Computed values

Compound  Space group  Case  Functional  Shear modulus [GPa]  Young's modulus [GPa]
Nb5Zr4Mg  P4/mmm  -  r²SCAN  18  52
DyNiGa  Pnma  -  PBE  25.7  71
FeCrO4H2  P2_1/c  -  r²SCAN+rVV10  112  281
Ni2EuSi2  I4/mmm  -  PBE  60  151
InEuN  P4/nmm  -  r²SCAN  45  113
CoYSi  P4/nmm  NSP calculation  r²SCAN  62  149
PdCaAs  P6_3/mmc  -  r²SCAN  30  79
GaNiZr  P-62m  -  r²SCAN  84  213